Calculated properties

Si₃C₂Ge in P3m1, trigonal | r2SCAN | D(E) averaged from about 0.2 eV below to about 0.2 eV above EF 0.228 states/eV per atom